{"formula": "intermetallic Ti2NbSn", "sg": "No. 63", "xc": "r2SCAN", "K0 [GPa]": 137}